Calculated properties

crystal	space group	functional	E$_f$ [eV per atom]
YMgPd$_5$P$_2$	P4/mmm	r2SCAN meta-GGA	-0.90